Formula, Space group, Case, Theory, Substitution energy [eV]
ScIn2Al2N5, Imm2, "B substituting for Al, 1 in 10", r²SCAN+rVV10, 2.85
YRu₂Ge₂, #139, "substitutional Si on the Ge site (Si_Ge), 1/10 substitution", DFT-PBEsol, -0.69